DFT results

HfSi2C3 [P3m1]; LDA; volume: 11.8 Å³/atom